{"formula": "layer of NH adsorbed on the silicon-terminated (210) face of TiSi (indexed with b < c < a)", "case": "slab cell with a surface area of 0.97 nm²", "xc": "RPBE//rev-vdW-DF2", "remark": "not checked against measurements", "E_form per adsorbate (mean, 12.3 nm⁻², reference states NH3(g), H2(g)) [eV]": 0.15}
{"formula": "SiCl-covered Co(0001)", "case": "slab cell with a surface area of 0.85 nm²", "xc": "r2SCAN+rVV10//rev-vdW-DF2", "remark": "not checked against measurements; at best metastable in rev-vdW-DF2; a forced packing, past saturation; its magnetic state may differ from rev-vdW-DF2's", "coverage-dependent average formation energy per adsorbate, θ = 11.8 nm⁻², relative to SiH4, HCl and H2 in the gas phase [eV]": -1.28, "coverage-dependent average formation energy per adsorbate, θ = 12.9 nm⁻², relative to SiH4, HCl and H2 in the gas phase [eV]": -0.90}
{"formula": "an adlayer of Me-amd on Si-terminated MnP-type RhSi(011) (axes b < a < c)", "case": "1.58 nm² cell, Me-amd: N,N'-dimethylacetamidinate", "xc": "optB88-vdW//rev-vdW-DF2", "remark": "not checked against measurements", "coverage-dependent average formation energy per adsorbate, θ = 0.6 nm⁻², relative to CH4, NH3 and H2 in the gas phase [eV]": 2.45, "coverage-dependent average formation energy per adsorbate, θ = 1.3 nm⁻², relative to CH4, NH3 and H2 in the gas phase [eV]": 2.50, "coverage-dependent average formation energy per adsorbate, θ = 1.9 nm⁻², relative to CH4, NH3 and H2 in the gas phase [eV]": 2.55, "coverage-dependent average formation energy per adsorbate, θ = 2.5 nm⁻², relative to CH4, NH3 and H2 in the gas phase [eV]": 2.64, "coverage-dependent average formation energy per adsorbate, θ = 3.2 nm⁻², relative to CH4, NH3 and H2 in the gas phase [eV]": 2.74, "coverage-dependent average formation energy per adsorbate, θ = 3.8 nm⁻², relative to CH4, NH3 and H2 in the gas phase [eV]": 3.00}
{"formula": "acac/Ru(10-15)", "case": "1.69 nm² cell, acac: acetylacetonate", "xc": "RPBE//rev-vdW-DF2", "remark": "not checked against measurements; a forced packing, past saturation", "coverage-dependent average formation energy per adsorbate, θ = 4.7 nm⁻², relative to CH4, H2O and H2 in the gas phase [eV]": 7.21}